Calculated properties

Calculations on the reaction O-WF5* + H2O → O-WF4(OH)* + HF (co-reactant's ligand exchange; following O-H* + WF6 → O-WF5* + HF; the grafted W is bonded to one O of the surface) on hydroxylated α-Al2O3(0001), with 15.3 bridging OH per nm² (1.37 nm² cell) with r2SCAN+rVV10 yield a saddle-point distance R(H···F) of the bond formed in the reaction of 1.11 Å, a saddle-point distance R(W···O) of the bond formed in the reaction of 2.02 Å, a TS bond length of the scissile O-H bond of 1.23 Å, a TS bond length of the scissile W-F bond of 2.61 Å and a lower limit of the transition-state imaginary vibrational frequency of 311 cm⁻¹.